DFT results

* isolated GaN(10-10) slab of 6 cation planes built from the P6_3mc wurtzite phase, p(2×1), clean surfaces, 1 Sc on Ga sites per 33 Å², dopants in the top cation layer: PBEsol on r²SCAN+rVV10 geometries (remark: not checked against measurements) solution energy (taking up rock-salt ScN and giving off wurtzite GaN) 0.744 eV per Sc, E_vac offset change vs. undoped film (dopant-side face − far face) -1.65 eV
* a free-standing (0001) film of 7 cation layers cut from α (corundum, R-3c) Al2O3, indexed on a 4.8 × 4.8 × 13.0 Å cell, 2×2 cell, bare, doped with 1 Sc for Al per 78 Å² cell, dopants in the outermost cation layer: one-shot HSE06 on r²SCAN+rVV10 orbitals and geometries (remark: not checked against measurements) solution energy (taking up bixbyite Sc2O3 and giving off corundum) 0.566 eV per Sc
* vacuum-separated Hf0.5Zr0.5O2 (100) slab containing 6 cation planes and constructed from the non-centrosymmetric orthorhombic structure (space group Pca2_1), polar c axis, alternate Hf and Zr layers, 1 × 2 in-plane cell, bare surfaces, 2 Sc-for-Hf substitution and 1 O vacancy per 51 Å² cell, dopants in the outermost cation plane at the face that had the lower vacuum level before doping: PBEsol on r²SCAN+rVV10 geometries (remark: not checked against measurements) ΔE_sol for host + bixbyite Sc2O3 → Sc-doped host + monoclinic HfO2 -0.112 eV per Sc, change in the vacuum-level step ΔE_vac due to doping (high-E_vac minus low-E_vac surface, labeled before doping) 0.42 eV